Simulation summary

* trigonal Ti₂ZrHfS₈ [P3m1, no. 156], biaxially strained by +4.5% in the (0001) plane: r2SCAN theoretical E_g (direct) 0.277 eV
* BaSrHfSnO6 [P42/mmc]: PET-MAD-S 1.6 (machine-learned potential) V/N 14.0 Å3/atom
* rhombohedral NiPt₂CoSi₂ [R3̄m, no. 166]: r2SCAN magnetization M 0.35 μ_B/atom
* monoclinic NiPdGeSi [Pm, no. 6], uniaxially strained by +2.4% along [100]: optB86b-vdW density of states within about 0.2 eV of the Fermi energy 0.298 states/eV per atom
* rhombohedral FeLa₂CaO₆ [R3̄, no. 148], same cell size and shape as SrLa₂FeO₆: PBEsol highest spin moment of any atom 1.763 μB
* dolomite-type BaB₂SnO₆: r2SCAN V/N 13.0 Å3/atom
* trigonal MgPb₂SeTe₂ [P3̄m1, no. 164]: PET-OMat-S (machine-learned potential) elastic stiffness constant C44 29.11 GPa, Hill-averaged Poisson ratio 0.285, longitudinal acoustic velocity (polycrystalline average) 3.183 km s⁻¹, transverse acoustic velocity v_T in polycrystalline form 1.745 km s⁻¹, Debye characteristic temperature from elastic data 185.2 K
* monoclinic WO₂ (tungsten(IV) oxide) [P2₁/c, no. 14]: PBEsol density of states within about 0.4 eV of the Fermi energy 0.212 states/eV per atom